DFT results

Within r2SCAN-D4//ωB97X-D3(BJ), dissociative electron ionisation of an isolated MnO₂F molecule giving neutral MnOF, O⁺ and 2 outgoing electrons (remark: not checked against measurements; a ground state's spin is unsure) is found to have a thermochemical threshold E_th(0 K) of 18.41 eV.